Computed values

padmaite (BiPdSe), (100) face by the study of adsorption in HSE06+D4 (starting from r2SCAN's structures) => OH adsorption energy (HSE06+D4) 0.59 eV, O adsorption energy (HSE06+D4) 2.12 eV, HSE06-D4 adsorption energy of O relative to that of OH 1.53 eV
InGa3O6 (P-1), (010) surface by the study of adsorption in HSE06+D4 (starting from r2SCAN's structures) => OH adsorption energy (HSE06+D4) 2.33 eV
tetragonal HfMoN (001) (P4/nmm) by the study of adsorption in HSE06+D4 (starting from r2SCAN's structures) => OH adsorption energy (HSE06+D4) -0.79 eV
Ca5V3O13 (P63/m), (10-11) surface by the study of adsorption in HSE06+D4 (starting from r2SCAN's structures) => OH adsorption energy (HSE06+D4) 0.27 eV